Relaxed structures from a DFT study of Zn on In's site next to Zn on In's site in In2O3 (Ia-3); on the In site with 6 O at 2.13 to 2.23 Å

They can include metastable forms, forms that only their symmetry keeps from distorting, and reference structures, such as a clean host or a free molecule. Many lattices were held, and may come from another functional. Learned potentials proposed many of the starting structures, and made any amorphous part.

A supercell with the defect (126 In, 192 O and 2 Zn atoms), relaxed in r2SCAN:
320
Lattice="10.157 10.157 10.157 10.157 -10.157 -10.157 -10.157 10.157 -10.157" pbc="T T T"
In 0.001 0.001 -20.31
O 1.34 -0.967 -18.889
In -0.003 2.54 -17.43
O 1.338 0.971 -16.659
O 3.646 -1.343 -16.206
O 1.433 3.738 -16.198
In 5.069 -0.017 -15.232
In 2.547 2.198 -15.235
In -2.559 2.874 -15.227
In -5.071 5.085 -15.226
O 1.422 -1.34 -14.267
O 3.708 3.735 -14.267
O 4.111 -3.653 -13.895
O 6.05 -1.423 -13.888
O 0.972 1.428 -13.896
O -0.974 3.649 -13.897
O 6.426 -6.047 -13.811
O 3.734 0.971 -13.811
O -3.747 4.095 -13.804
O 1.349 6.042 -13.811
In 5.096 2.531 -13.041
In 2.194 0.001 -12.696
In 7.286 0.011 -12.676
In -2.203 5.071 -12.698
In 2.888 5.078 -12.695
In 5.08 -2.539 -12.352
In -0.003 2.539 -12.355
In -5.08 7.616 -12.351
In 5.068 7.627 -12.349
O 6.42 -4.11 -11.583
O 3.735 -0.966 -11.583
O 1.346 4.108 -11.582
O -3.738 6.046 -11.582
O 6.398 6.055 -11.571
O 6.04 1.428 -11.5
O 4.121 3.659 -11.507
O -0.967 6.498 -11.499
O 0.972 8.728 -11.493
O 8.761 3.72 -11.229
O 8.736 -6.422 -11.13
O 6.495 -1.344 -11.122
O 1.423 1.343 -11.126
O -1.423 3.736 -11.126
O 3.649 6.422 -11.123
O -3.653 8.815 -11.124
O 6.501 8.815 -11.124
In 5.087 -5.079 -10.162
In 7.624 -2.878 -10.155
In 2.541 -2.191 -10.162
In 5.081 0 -10.155
In 7.644 2.191 -10.177
In 2.541 2.883 -10.156
In 0.001 5.077 -10.155
In -2.54 7.266 -10.161
In -7.617 7.959 -10.153
In 5.076 10.159 -10.153
In 5.071 5.079 -10.145
In 7.612 7.286 -10.137
In 2.539 7.965 -10.147
O 6.507 -6.422 -9.189
O 8.739 -1.343 -9.188
O 3.654 1.343 -9.19
O -3.652 3.737 -9.191
O 6.526 3.737 -9.208
O 1.426 6.425 -9.18
O -1.419 8.808 -9.201
O 8.732 8.818 -9.18
O 9.184 -8.735 -8.812
O 11.125 -6.506 -8.818
O 6.049 -3.655 -8.815
O 4.108 -1.424 -8.815
O -0.972 1.427 -8.816
O 9.205 1.425 -8.818
O 11.123 3.641 -8.815
O 0.975 3.66 -8.811
O -4.108 6.502 -8.816
O 6.046 6.503 -8.811
O -6.046 8.734 -8.814
O 4.106 8.735 -8.81
O 8.819 -4.114 -8.732
O 1.34 -0.965 -8.734
O 11.5 -0.967 -8.719
O 6.424 0.971 -8.737
O 3.742 4.109 -8.729
O -1.339 6.046 -8.731
O 8.819 6.036 -8.745
O 1.336 9.206 -8.715
O -3.74 11.126 -8.738
O 6.418 11.124 -8.734
In 10.161 -2.534 -7.965
In 5.091 2.534 -7.967
In 0 7.617 -7.955
In 10.158 7.614 -7.959
In 7.278 -5.08 -7.618
In 12.355 -5.076 -7.619
In 2.882 0.002 -7.618
In 7.971 -0.001 -7.631
In -2.882 5.074 -7.619
In 2.203 5.089 -7.604
In 7.28 5.075 -7.618
In 12.354 5.067 -7.624
In -2.208 10.127 -7.647
In -7.277 10.158 -7.618
In 2.873 10.169 -7.606
In 7.947 10.155 -7.606
In 5.086 -2.536 -7.277
In -0.001 2.543 -7.274
In 10.159 2.534 -7.271
In -5.082 7.611 -7.277
In 5.075 7.621 -7.267
In 0.004 12.692 -7.294
O 8.814 -6.054 -6.5
O 6.422 -0.966 -6.506
O 1.339 0.97 -6.502
O 11.501 0.968 -6.492
O -1.337 4.114 -6.499
O 8.816 4.109 -6.499
O 3.73 6.068 -6.492
O -3.746 9.18 -6.507
O 6.394 9.2 -6.488
O 11.126 -3.655 -6.417
O 9.189 -1.429 -6.415
O 4.11 1.427 -6.422
O 6.045 3.656 -6.426
O 0.976 6.524 -6.405
O 11.125 6.502 -6.418
O -0.977 8.725 -6.42
O 9.181 8.731 -6.42
O 1.332 11.138 -6.421
O -6.045 11.58 -6.42
O 4.095 11.591 -6.417
O -4.119 13.811 -6.428
O 6.044 13.812 -6.42
O -1.445 11.466 -6.115
O 1.459 13.911 -6.118
O 6.508 -3.738 -6.045
O 3.654 -1.336 -6.048
O 13.814 -1.343 -6.037
O 8.729 1.338 -6.044
O 1.423 3.745 -6.041
O 11.583 3.738 -6.042
O -3.653 6.414 -6.046
O 6.505 6.42 -6.049
O 3.632 8.825 -6.049
O 8.721 11.497 -6.035
In -2.56 12.969 -5.153
In 10.153 -5.08 -5.08
In 12.698 -2.886 -5.08
In 7.62 -2.195 -5.079
In 5.081 0.001 -5.08
In 10.156 -0.003 -5.078
In 2.539 2.198 -5.079
In 12.698 2.195 -5.078
In -2.536 2.885 -5.079
In 7.616 2.882 -5.079
In 0.005 5.099 -5.071
In 5.069 5.088 -5.082
In 10.156 5.079 -5.077
In 12.694 7.271 -5.079
In -2.544 7.957 -5.076
In 7.603 7.969 -5.076
In -0.043 10.171 -5.064
In 10.155 10.156 -5.078
In 2.53 12.402 -5.081
In 2.514 7.341 -5.041
In 5.004 10.157 -5.038
O 8.733 -3.74 -4.107
O 1.423 -1.35 -4.108
O 11.583 -1.347 -4.105
O 6.501 1.342 -4.108
O 3.65 3.742 -4.109
O 13.814 3.736 -4.109
O -1.411 6.441 -4.101
O 8.728 6.425 -4.109
O 1.416 8.968 -4.055
O -3.663 11.484 -4.12
O 6.436 11.494 -4.11
O 3.647 13.918 -4.114
O -0.613 13.373 -3.999
O 0.401 12.249 -3.885
O 4.101 -3.654 -3.73
O 14.285 -3.666 -3.736
O 6.046 -1.426 -3.737
O 16.211 -1.435 -3.737
O 3.735 0.969 -3.655
O 13.9 0.966 -3.652
O 0.962 1.415 -3.739
O 11.127 1.422 -3.736
O -0.961 3.663 -3.741
O 9.187 3.654 -3.737
O 6.416 4.112 -3.659
O 11.497 6.049 -3.651
O 4.105 6.517 -3.74
O 6.026 8.741 -3.736
O -1.355 9.21 -3.659
O 8.806 9.192 -3.655
O -3.592 14.227 -3.679
O 1.336 16.189 -3.669
O 8.817 -0.972 -3.649
O 1.346 6.1 -3.648
O 3.54 11.149 -3.641
In 10.157 -2.543 -2.88
In 5.077 2.541 -2.883
In 15.24 2.539 -2.882
In 10.153 7.619 -2.884
In 0.019 7.675 -2.861
In 5.019 12.671 -2.882
In 2.196 -0.001 -2.538
In 7.273 -0.002 -2.54
In 12.354 0 -2.542
In 17.434 -0.008 -2.54
In -2.188 5.091 -2.542
In 2.883 5.091 -2.542
In 7.957 5.08 -2.542
In 13.041 5.08 -2.541
In 7.262 10.157 -2.54
In 2.863 15.224 -2.521
In -2.214 15.257 -2.464
Zn 2.293 10.068 -2.412
In -0.001 2.541 -2.2
In 10.157 2.539 -2.2
In 5.069 7.623 -2.186
Zn 0.053 12.63 -1.893
O 3.736 -0.967 -1.425
O 13.893 -0.966 -1.421
O 8.815 0.969 -1.431
O 1.341 4.114 -1.437
O 11.499 4.109 -1.432
O 6.42 6.047 -1.422
O 3.762 9.174 -1.418
O -1.346 11.11 -1.388
O 8.811 11.126 -1.43
O 1.343 14.267 -1.398
O 6.047 1.425 -1.342
O 16.204 1.422 -1.34
O 4.109 3.648 -1.341
O 14.269 3.653 -1.344
O -0.971 6.508 -1.346
O 9.189 6.503 -1.341
O 0.993 8.7 -1.314
O 11.121 8.733 -1.341
O 6.036 11.58 -1.35
O 4.115 13.812 -1.342
O -0.977 16.677 -1.33
O 0.969 18.885 -1.341
O 1.467 11.447 -1.077
O 1.422 1.342 -0.971
O 11.585 1.339 -0.973
O 8.729 3.738 -0.972
O 3.653 6.403 -0.962
O 13.81 6.419 -0.967
O 6.521 8.817 -0.967
O 3.655 16.58 -0.966
In 5.076 0 -0.003
In 10.158 0 -0.01
In 7.618 2.197 -0.006
In 17.778 2.197 -0.002
In 2.536 2.886 -0.005
In 12.699 2.881 -0.01
In 0.005 5.088 -0.006
In 5.078 5.077 -0.001
In 10.156 5.077 -0.008
In 7.619 7.276 -0.001
In 2.543 7.964 -0.008
In 0.036 10.152 -0.038
In 5.065 10.152 -0.008
In 10.152 10.16 -0.003
In 7.609 12.351 -0.007
In 2.524 13 -0.039
In 0.015 15.22 -0.011
In 5.073 15.231 0.001
O 3.649 1.34 0.966
O 13.804 1.341 0.975
O 6.504 3.736 0.971
O 1.431 6.416 0.975
O 11.58 6.424 0.957
O 8.733 8.817 0.976
O 3.646 11.495 0.973
O 1.424 16.579 0.975
O 9.195 1.422 1.325
O 11.126 3.652 1.323
O 6.052 6.502 1.348
O 3.737 4.109 1.425
O 13.903 4.107 1.413
O 8.822 6.046 1.427
O 4.111 8.729 1.351
O 6.414 11.123 1.419
O 3.732 14.258 1.414
In 5.068 2.537 2.186
In 15.239 2.537 2.198
In 10.158 7.625 2.19
In 5.069 12.697 2.189
In 7.276 5.081 2.53
In 12.377 5.099 2.503
In 2.88 10.155 2.542
In 7.954 10.157 2.54
In 5.077 7.62 2.883
O 8.811 4.105 3.66
O 3.747 6.043 3.659
O 13.904 6.052 3.651
O 11.142 6.52 3.723
O 9.184 8.715 3.749
O 6.426 9.179 3.66
O 4.113 11.58 3.74
O 6.047 13.806 3.735
O 3.736 16.201 3.652
O 6.516 6.414 4.117
O 8.732 11.492 4.113
In 10.21 5.071 5.025
In 5.105 5.08 5.081
In 12.711 7.278 5.079
In 7.626 7.932 5.088
In 10.156 10.148 5.078
In 5.083 10.157 5.077
In 5.078 15.231 5.076
O 8.744 6.285 6.063
O 6.513 11.493 6.051
O 8.814 9.129 6.505
In 10.174 7.595 7.28
O 8.817 11.117 8.724

A supercell with the defect (127 In, 192 O and 1 Zn atoms, charge -1), relaxed in r2SCAN:
320
Lattice="10.157 10.157 10.157 10.157 -10.157 -10.157 -10.157 10.157 -10.157" pbc="T T T"
O 1.341 -0.968 -18.889
In 0 2.54 -17.431
O 1.342 0.968 -16.66
O 3.654 -1.341 -16.204
O 1.423 3.736 -16.204
In 0 0 -15.235
In 2.541 2.196 -15.236
In -2.539 2.883 -15.235
O 1.424 -1.341 -14.268
O 3.654 3.737 -14.266
O 4.11 -3.654 -13.893
O 6.047 -1.424 -13.893
O 0.968 1.425 -13.893
O -0.969 3.652 -13.895
O 6.42 -6.048 -13.811
O 3.737 0.967 -13.811
O -3.736 4.11 -13.811
O 6.421 4.11 -13.812
O 1.342 6.045 -13.812
In 5.078 2.54 -13.04
In 2.196 0.001 -12.696
In 7.274 0 -12.697
In -2.195 5.083 -12.694
In 2.881 5.086 -12.692
In 5.079 -2.54 -12.354
In 0 2.541 -12.352
In -5.074 7.62 -12.352
In 5.069 7.623 -12.347
O 6.421 -4.11 -11.58
O 3.737 -0.967 -11.581
O 1.342 4.107 -11.581
O -3.736 6.048 -11.578
O 6.421 6.047 -11.581
O 6.046 1.424 -11.498
O 4.11 3.654 -11.498
O -0.972 6.49 -11.503
O 0.958 8.746 -11.496
O 8.732 -6.42 -11.125
O 6.502 -1.342 -11.125
O 1.425 1.341 -11.125
O -1.424 3.731 -11.127
O 8.733 3.737 -11.124
O 3.65 6.428 -11.121
O -3.667 8.811 -11.13
O 6.509 8.815 -11.126
In 7.617 -2.883 -10.157
In 2.539 -2.197 -10.157
In 0 0 -10.157
In 5.078 0 -10.157
In 7.618 2.196 -10.156
In 2.538 2.885 -10.156
In -5.074 5.082 -10.157
In -0.002 5.081 -10.155
In 5.074 5.084 -10.157
In -2.522 7.296 -10.15
In 7.617 7.274 -10.157
In -7.616 7.962 -10.157
In 2.5 7.993 -10.167
In 5.076 10.155 -10.155
O 6.505 -6.419 -9.188
O 8.733 -1.342 -9.191
O 3.654 1.342 -9.189
O -3.656 3.734 -9.188
O 6.503 3.737 -9.19
O 1.427 6.41 -9.197
O -1.411 8.818 -9.199
O 8.734 8.814 -9.188
O 9.191 -8.732 -8.815
O 11.125 -6.502 -8.815
O 6.047 -3.654 -8.816
O 4.111 -1.424 -8.815
O -0.968 1.423 -8.814
O 9.189 1.425 -8.816
O 0.969 3.649 -8.815
O 11.125 3.654 -8.816
O -4.111 6.501 -8.815
O 6.051 6.5 -8.814
O -6.049 8.732 -8.815
O 4.12 8.731 -8.818
O 8.815 -4.111 -8.733
O 1.342 -0.966 -8.733
O 11.5 -0.969 -8.734
O 6.42 0.968 -8.732
O 3.736 4.109 -8.732
O -1.339 6.037 -8.731
O 8.816 6.046 -8.733
O 1.339 9.199 -8.747
O -3.747 11.117 -8.73
O 6.426 11.126 -8.733
In 10.157 -2.539 -7.961
In 5.078 2.541 -7.961
In 10.158 7.618 -7.961
In 0.01 7.657 -7.994
In -2.164 10.147 -7.657
In 7.274 -5.079 -7.618
In 12.354 -5.079 -7.617
In 2.883 0 -7.617
In 7.962 0 -7.616
In -2.879 5.083 -7.62
In 2.19 5.088 -7.623
In 7.274 5.078 -7.617
In 12.353 5.078 -7.616
In -7.272 10.158 -7.619
In 2.861 10.15 -7.635
In 7.96 10.157 -7.618
In 5.079 -2.539 -7.274
In 0 2.54 -7.274
In 10.158 2.538 -7.272
In -5.071 7.622 -7.276
In 5.074 7.62 -7.278
In -0.007 12.679 -7.296
O 8.816 -6.047 -6.503
O 6.419 -0.969 -6.505
O 1.342 0.968 -6.502
O 11.499 0.969 -6.509
O -1.343 4.106 -6.5
O 8.816 4.111 -6.503
O 3.738 6.044 -6.503
O -3.729 9.193 -6.507
O 6.423 9.188 -6.501
O 1.346 11.129 -6.49
O 11.126 -3.656 -6.423
O 9.187 -1.424 -6.426
O 4.11 1.423 -6.421
O 6.048 3.654 -6.42
O 0.964 6.507 -6.428
O 11.124 6.503 -6.42
O -0.96 8.73 -6.41
O 9.19 8.733 -6.42
O -6.048 11.582 -6.421
O 4.109 11.578 -6.421
O -4.113 13.811 -6.419
O 6.047 13.811 -6.421
O 13.814 -1.343 -6.051
O 6.503 -3.736 -6.047
O 3.654 -1.341 -6.047
O 8.733 1.342 -6.049
O 1.424 3.736 -6.047
O 11.582 3.736 -6.048
O -3.654 6.419 -6.044
O 6.502 6.421 -6.047
O 3.655 8.815 -6.046
O -1.426 11.496 -6.037
O 8.733 11.499 -6.046
O 1.421 13.893 -6.048
In 5.078 -5.079 -5.079
In 10.157 -5.074 -5.075
In 12.694 -2.879 -5.074
In 7.62 -2.195 -5.074
In 0 0 -5.078
In 5.082 0 -5.074
In 10.159 -0.002 -5.076
In 15.23 0 -5.074
In 2.54 2.197 -5.079
In 12.691 2.19 -5.069
In -2.54 2.883 -5.078
In 7.622 2.881 -5.071
In -5.078 5.078 -5.079
In 0 5.083 -5.084
In 5.079 5.079 -5.078
In 10.157 5.074 -5.073
In 2.535 7.276 -5.086
In 12.697 7.274 -5.079
In -2.534 7.967 -5.088
In 7.617 7.96 -5.078
In -5.073 10.157 -5.083
In -0.002 10.159 -5.082
In 5.075 10.157 -5.083
In 2.537 12.352 -5.083
In -2.537 13.036 -5.083
O 8.736 -3.736 -4.109
O 1.424 -1.342 -4.111
O 11.583 -1.339 -4.12
O 6.502 1.342 -4.111
O 3.655 3.736 -4.11
O 13.811 3.738 -4.113
O -1.425 6.421 -4.109
O 8.733 6.421 -4.11
O 1.424 8.815 -4.108
O -3.657 11.5 -4.106
O 6.503 11.498 -4.11
O 3.654 13.893 -4.11
O 4.11 -3.654 -3.736
O 14.27 -3.654 -3.738
O 6.048 -1.421 -3.736
O 16.205 -1.425 -3.736
O 8.811 -0.972 -3.667
O 3.734 0.969 -3.656
O 0.967 1.424 -3.737
O 11.118 1.427 -3.747
O 9.193 3.65 -3.729
O -0.967 3.654 -3.737
O 6.419 4.113 -3.654
O 1.341 6.046 -3.654
O 11.5 6.051 -3.657
O 4.109 6.503 -3.737
O 6.047 8.734 -3.736
O 8.815 9.189 -3.655
O 3.738 11.126 -3.653
O 0.97 11.581 -3.731
O -0.969 13.813 -3.734
O 1.341 16.203 -3.654
O 13.886 0.964 -3.65
O -1.342 9.188 -3.649
In 10.164 -2.522 -2.861
In 5.083 2.537 -2.879
In 15.228 2.535 -2.881
In -0.001 7.619 -2.885
In 10.157 7.617 -2.883
In 5.078 12.696 -2.883
In 2.197 0 -2.539
In 7.297 0.007 -2.522
In 12.321 0.01 -2.501
In 17.429 -0.001 -2.538
In -2.196 5.079 -2.541
In 2.883 5.079 -2.54
In 7.967 5.069 -2.534
In 13.036 5.074 -2.537
In 2.195 10.157 -2.541
In 7.274 10.157 -2.54
In -2.197 15.236 -2.54
In 2.883 15.236 -2.539
In -0.001 2.539 -2.196
In 10.147 2.5 -2.164
In 5.079 7.616 -2.196
In 0 12.696 -2.197
O 3.731 -0.969 -1.424
O 13.904 -0.96 -1.428
O 8.818 0.958 -1.41
O 1.341 4.111 -1.424
O 11.496 4.12 -1.426
O 6.421 6.048 -1.425
O 3.737 9.189 -1.425
O -1.343 11.126 -1.423
O 8.815 11.123 -1.424
O 1.342 14.268 -1.424
O 6.038 1.426 -1.339
O 16.206 1.424 -1.342
O 4.106 3.657 -1.344
O 14.269 3.656 -1.343
O -0.968 6.503 -1.341
O 9.188 6.508 -1.342
O 0.968 8.732 -1.341
O 11.125 8.734 -1.343
O 6.046 11.581 -1.342
O 4.11 13.811 -1.341
O -0.968 16.659 -1.342
O 0.966 18.889 -1.342
O 1.423 1.343 -0.969
O 11.568 1.339 -0.959
O 8.73 3.747 -0.961
O 3.654 6.42 -0.967
O 13.813 6.423 -0.969
O 6.503 8.815 -0.968
O 1.424 11.499 -0.966
O 3.652 16.576 -0.969
In 0 0 0
In 5.082 0.002 -0.002
Zn 10.157 0 -0.001
In 7.657 2.164 0.01
In 17.773 2.195 0
In 2.54 2.883 0
In 12.679 2.861 -0.007
In 0 5.079 0
In 5.083 5.073 0
In 10.159 5.075 -0.002
In 15.231 5.075 0
In 7.619 7.272 -0.001
In 2.539 7.961 -0.001
In 0 10.157 0
In 5.079 10.157 0
In 7.618 12.354 0
In 2.54 13.04 0
In 0 15.235 0
O 3.649 1.342 0.969
O 13.824 1.346 0.973
O 6.507 3.729 0.964
O 1.424 6.42 0.967
O 11.581 6.426 0.97
O 8.732 8.816 0.968
O 3.655 11.499 0.968
O 1.425 16.577 0.968
O 9.199 1.411 1.339
O 11.129 3.667 1.345
O 6.047 6.503 1.341
O 4.111 8.732 1.341
O 3.736 4.11 1.424
O 13.893 4.109 1.421
O 8.815 6.049 1.424
O 6.42 11.124 1.424
O 3.736 14.267 1.423
In 5.088 2.534 2.19
In 15.231 2.537 2.195
In 10.157 7.616 2.195
In 5.078 12.697 2.197
In 7.276 5.071 2.535
In 12.352 5.074 2.537
In 2.883 10.157 2.54
In 7.961 10.156 2.539
In 5.079 7.616 2.883
O 8.815 4.112 3.655
O 3.736 6.047 3.655
O 13.893 6.047 3.654
O 11.126 6.505 3.738
O 9.189 8.732 3.736
O 6.42 9.19 3.654
O 4.11 11.581 3.736
O 6.047 13.811 3.736
O 3.737 16.205 3.654
O 6.503 6.42 4.109
O 8.732 11.498 4.111
In 5.079 5.078 5.078
In 10.157 5.074 5.075
In 12.696 7.274 5.078
In 7.616 7.961 5.079
O 8.734 6.421 6.047
O 6.503 11.498 6.047
O 8.815 9.189 6.503
In 10.157 7.617 7.274
O 8.816 11.125 8.732
